Simulation summary

DFT-HSE06 predicts that rhombohedral Y₃SbO₆ (R3) has a calculated smallest direct gap of 3.77 eV and a calculated SOC-corrected band gap of 3.67 eV.